DFT results

At the r2SCAN level, In5GaAs3PSb2 (space group P1) (-1.2% biaxial strain in the (010) plane) shows an energy difference ΔE with respect to the unstrained lattice of 2.126 meV/atom and an average in-plane stress (σ_xx + σ_yy)/2 (tensile > 0) of -0.998 GPa.

According to r2SCAN, LiScC (space group F-43m) (-1% uniaxial strain along [111]) has an energy difference ΔE with respect to the unstrained lattice of 0.551 meV/atom and a tension-positive uniaxial stress of -1.296 GPa.

According to GFN1-xTB (tight binding), cubic AlP (+1% biaxial strain in the (110) plane, other dimensions held) has an energy difference ΔE with respect to the unstrained lattice of 2.160 meV/atom and an average in-plane stress (σ_xx + σ_yy)/2 (tensile > 0) of 1.568 GPa.

At the PBEsol level, Fr6H2BrCl3 (space group Cm) (-3% biaxial strain in the (100) plane) shows an energy difference ΔE with respect to the unstrained lattice of 3.511 meV/atom and an average in-plane stress (σ_xx + σ_yy)/2 (tensile > 0) of -0.468 GPa.

According to r2SCAN, Ba₃Sr₃As₂PBr₃ (space group Cm) (+1.2% biaxial strain in the (010) plane) has an energy difference ΔE with respect to the unstrained lattice of 1.754 meV/atom and an average in-plane stress (σ_xx + σ_yy)/2 (tensile > 0) of 0.646 GPa.

According to PET-MAD-S 1.6 (machine-learned potential), YAP (YAlO₃) (-2.4% biaxial strain in the (001) plane, other dimensions held) has an energy difference ΔE with respect to the unstrained lattice of 17.71 meV/atom and an average in-plane stress (σ_xx + σ_yy)/2 (tensile > 0) of -12.25 GPa.

According to vdW-DF-C09, zinc-blende ZnSe (space group F-43m) (+1.12% shear strain between [110] and [001]) has an energy difference ΔE with respect to the unstrained lattice of 0.197 meV/atom and a shear stress of 0.446 GPa.

At the PBEsol level, KTlCu₄Nb₂S₈ (space group Pm) (-2% biaxial strain in the (100) plane) shows an energy difference ΔE with respect to the unstrained lattice of 2.786 meV/atom and an average in-plane stress (σ_xx + σ_yy)/2 (tensile > 0) of -1.054 GPa.

At the r2SCAN level, Sc₂InAlN₄ (space group Pm) (-1% uniaxial strain along [010]) shows an energy difference ΔE with respect to the unstrained lattice of 0.679 meV/atom and a tension-positive uniaxial stress of -1.645 GPa.

According to PBEsol, TaP (space group I4₁md) (-3.6% uniaxial strain along [001]) has an energy difference ΔE with respect to the unstrained lattice of 15.79 meV/atom and a tension-positive uniaxial stress of -9.085 GPa.

According to PET-OMat-S+D3(BJ) (machine-learned potential), Sr₂SnI₆ (space group C2/m) (+3% biaxial strain in the (001) plane, other dimensions held) has an energy difference ΔE with respect to the unstrained lattice of 6.672 meV/atom and an average in-plane stress (σ_xx + σ_yy)/2 (tensile > 0) of 0.744 GPa.

According to SOGGA, Mg₂CuAlSe₄ (space group I-42m) (-1.5% biaxial strain in the (100) plane) has an energy difference ΔE with respect to the unstrained lattice of 1.900 meV/atom and an average in-plane stress (σ_xx + σ_yy)/2 (tensile > 0) of -0.855 GPa.

At the PBEsol+D3 level, Cu₂SiS₃ (space group Imm2) (-1.5% biaxial strain in the (010) plane) shows an energy difference ΔE with respect to the unstrained lattice of 4.084 meV/atom and an average in-plane stress (σ_xx + σ_yy)/2 (tensile > 0) of -2.588 GPa.

According to PBEsol, Cs₃Au₂I (space group Immm) (-3% uniaxial strain along [001], other dimensions held) has an energy difference ΔE with respect to the unstrained lattice of 2.255 meV/atom and a tension-positive uniaxial stress of -0.505 GPa.

According to r2SCAN, Cd2ZnSeTe2 (space group I-4m2) (+1.2% shear strain between [001] and [100]) has an energy difference ΔE with respect to the unstrained lattice of 0.332 meV/atom and a shear stress of 0.287 GPa.

According to r2SCAN, SrCaS₂ (space group R-3m) (+3% biaxial strain in the (10-10) plane) has an energy difference ΔE with respect to the unstrained lattice of 14.90 meV/atom and an average in-plane stress (σ_xx + σ_yy)/2 (tensile > 0) of 3.102 GPa.

According to PET-OMat-S (machine-learned potential), MgZnS₂ (space group I-42d) (+3% uniaxial strain along [110], other dimensions held) has an energy difference ΔE with respect to the unstrained lattice of 5.866 meV/atom and a tension-positive uniaxial stress of 2.842 GPa.

According to PBEsol, 10H-SiC (space group P3m1) (+1% uniaxial strain along [0001], other dimensions held) has an energy difference ΔE with respect to the unstrained lattice of 1.733 meV/atom and a tension-positive uniaxial stress of 5.333 GPa.

At the r2SCAN level, Ag₂InGaSe₂Te₂ (space group C2) (+2% biaxial strain in the (001) plane) shows an energy difference ΔE with respect to the unstrained lattice of 5.376 meV/atom and an average in-plane stress (σ_xx + σ_yy)/2 (tensile > 0) of 1.458 GPa.

According to r²SCAN+D3(BJ), ThSe₂Cl₂ (space group C2/m) (-1.5% biaxial strain in the (001) plane) has an energy difference ΔE with respect to the unstrained lattice of 2.890 meV/atom and an average in-plane stress (σ_xx + σ_yy)/2 (tensile > 0) of -1.054 GPa.

At the PET-OMat-S (machine-learned potential) level, SrCa₄CdSe₆ (space group C2/m) (-3.6% biaxial strain in the (010) plane) shows an energy difference ΔE with respect to the unstrained lattice of 21.67 meV/atom and an average in-plane stress (σ_xx + σ_yy)/2 (tensile > 0) of -3.716 GPa.

According to PBEsol, bromellite (BeO) (-0.75% biaxial strain in the (11-20) plane) has an energy difference ΔE with respect to the unstrained lattice of 1.433 meV/atom and an average in-plane stress (σ_xx + σ_yy)/2 (tensile > 0) of -3.771 GPa.

According to PBEsol, Ga₃AlN₄ (space group I-42m) (-1.5% uniaxial strain along [001]) has an energy difference ΔE with respect to the unstrained lattice of 1.309 meV/atom and a tension-positive uniaxial stress of -2.410 GPa.

At the optPBE-vdW level, InGaO₃ II (-0.8% biaxial strain in the (11-20) plane) shows an energy difference ΔE with respect to the unstrained lattice of 1.308 meV/atom and an average in-plane stress (σ_xx + σ_yy)/2 (tensile > 0) of -1.962 GPa.

At the SevenNet-l3i5 (machine-learned potential) level, Y2O2Te (space group I4/mmm) (+1.6% uniaxial strain along [100], other dimensions held) shows an energy difference ΔE with respect to the unstrained lattice of 2.328 meV/atom and a tension-positive uniaxial stress of 2.352 GPa.

According to r2SCAN, MgZnTe₂ (space group I-42d) (-0.5% biaxial strain in the (110) plane) has an energy difference ΔE with respect to the unstrained lattice of 0.358 meV/atom and an average in-plane stress (σ_xx + σ_yy)/2 (tensile > 0) of -0.371 GPa.

According to MACE-MPA-0+D3(BJ) (machine-learned potential), SnGeO4 (space group I-4m2) (-2.4% biaxial strain in the (001) plane, other dimensions held) has an energy difference ΔE with respect to the unstrained lattice of 17.76 meV/atom and an average in-plane stress (σ_xx + σ_yy)/2 (tensile > 0) of -10.15 GPa.

According to r2SCAN, YLuV₂Se₈ (space group I-4) (+0.75% biaxial strain in the (001) plane) has an energy difference ΔE with respect to the unstrained lattice of 0.837 meV/atom and an average in-plane stress (σ_xx + σ_yy)/2 (tensile > 0) of 0.722 GPa.

According to PET-OMat-S (machine-learned potential), K₂BeGeTe₄ (space group I-4) (+1% biaxial strain in the (001) plane) has an energy difference ΔE with respect to the unstrained lattice of 0.841 meV/atom and an average in-plane stress (σ_xx + σ_yy)/2 (tensile > 0) of 0.381 GPa.

According to PBEsol, Sn2Si2CGe3 (space group Amm2) (-1.5% uniaxial strain along [001]) has an energy difference ΔE with respect to the unstrained lattice of 0.921 meV/atom and a tension-positive uniaxial stress of -1.015 GPa.

According to r²SCAN+D3(BJ), CdCN₂ (space group R-3m) (+2.4% shear strain between [11-20] and [1-100]) has an energy difference ΔE with respect to the unstrained lattice of 0.717 meV/atom and a shear stress of 0.733 GPa.

At the PBEsol level, chalcopyrite AgAlSe₂ (space group I-42d) (+2% uniaxial strain along [100]) shows an energy difference ΔE with respect to the unstrained lattice of 1.068 meV/atom and a tension-positive uniaxial stress of 0.726 GPa.